| crystal | space group | case | method | remark | result |
|---|---|---|---|---|---|
| Ca$_{2}$NiSi$_{3}$ | P-62m | - | DFT-PBEsol | - | V/N 19.0 Å3/atom |
| FeLiO₈W₂ | C2/c | Ni replacing Fe, 1/4 substitution | DFT-HSE06 | not the ground state; doubtful: it includes the strain energy of another functional's geometry | substitution energy 2.43 eV |
| NbAgIn$_{2}$ | P4/mmm | neutral niobium self-interstitial (Nb$_{i}$), supercell size: 32 atoms | optB88-vdW | - | mean density of states in a window of roughly ±0.4 eV centred on E$_{F}$ 0.507 states/eV per atom |
| Cs$_{3}$PtH$_{5}$ | P4/mbm | rubidium atom occupying a cesium lattice site (Rb$_{Cs}$) (14-fold site), 1 out of 12 | DFT-PBEsol | - | substitution energy 0.18 eV |
| InSbSe$_{2}$ | R-3m | bromine atom occupying a selenium lattice site (Br$_{Se}$), 1 out of 14 | mBEEF | doubtful: it includes the strain energy of another functional's geometry | substitution energy 0.08 eV |
| Sr$_{2}$ZrMnO$_{6}$ | Fm-3m | - | r2SCAN+rVV10 | not the ground state | maximum site-projected spin moment 2.584 Bohr magnetons |
| Sc$_{2}$Mn$_{3}$Cd$_{4}$ | Fmmm | - | r2SCAN+rVV10 | - | net magnetization 1.15 μB per atom |
| aluminum antimonide | - | tantalum atom occupying an aluminum lattice site (Ta$_{Al}$), 1 out of 27 | DFT-r2SCAN | - | total magnetization of the cell 2 Bohr magnetons; maximum site-projected spin moment 1.277 Bohr magnetons |
| Mn$_{2}$Pt$_{5}$Zn | Pbam | (100) face, 8.1 Å thick | DFT-PBEsol | - | surface energy γ 2.36 J/m^2 |
| YZr$_{3}$Al$_{8}$ | R3m | niobium atom occupying a zirconium lattice site (Nb$_{Zr}$) (next to 12 Al and 4 Zr), 1 out of 12 | vdW-DF3-opt2 | - | mean density of states in a window of roughly ±0.4 eV centred on E$_{F}$ 0.415 states/eV per atom |
| Ru$_{2}$CoNi | R-3m | (11-20) face, 6.5 Å thick | DFT-HSE06 | - | calculated E$_{gap}$ 0.00 eV |
| In9Ga3SbSe11 | P3 | far pair | DFT (LDA) | doubtful: it includes the strain energy of another functional's geometry | pair interaction energy (negative = attractive) -0.133 eV |
| Ga$_{8}$P$_{7}$As | P1 | - | RS-DDH | - | calculated largest energy gap near the Fermi level 2.086 eV; calculated energy separation between the highest filled and lowest empty states 2.086 eV |
| TiWN$_{2}$ | P3m1 | - | PET-MAD-S 1.6 (machine-learned potential) | - | V/N 11.8 Å3/atom |
| Ta2NbWC4 | P4mm | (110) surface, 8.8 Å film | DFT-PBEsol | - | work function φ 3.85 eV |
| Ti2TaRu4Al | R3m | Nb substituting for Ta, 1 in 4 | BEEF-vdW | doubtful: it includes the strain energy of another functional's geometry | substitution energy 0.29 eV |
| CaZnIn$_{5}$ | P4/mmm | tin atom occupying a zinc lattice site (Sn$_{Zn}$), 1 out of 4 | DFT-r2SCAN | - | mean density of states in a window of roughly ±0.4 eV centred on E$_{F}$ 0.348 states/eV per atom |
| Mg$_{5}$Ni | P4/mmm | - | DFT-r2SCAN | - | V/N 19.4 Å3/atom |
| PtSbSe | P2$_{1}$3 | (001) face, 12.7 Å thick | SOGGA | - | work function φ 4.68 eV |
| GaSiTe$_{4}$ | I-4 | - | DFT-PBEsol | - | mean density of states in a window of roughly ±0.4 eV centred on E$_{F}$ 0.529 states/eV per atom |
| Ti$_{2}$NbSn | Cmcm | (001) face, 9.4 Å thick | DFT-PBEsol | - | surface energy γ 1.90 J/m^2 |
| yttrium orthoaluminate | - | (010)-cut slab, ca. 11 Å thick, in the ordered crystal's own setting | optB86b-vdW | - | calculated E$_{g}$^dir 3.659 eV |
| Ag$_{2}$MnF$_{5}$ | C2/c | magnesium atom occupying a silver lattice site (Mg$_{Ag}$), 1 out of 8 | r2SCAN+rVV10 | doubtful | calculated largest energy gap near the Fermi level 0.617 eV |
| Al$_{5}$In$_{3}$Se$_{8}$ | Cm | - | r2SCAN+D3(BJ) | - | V/N 26.5 Å3/atom |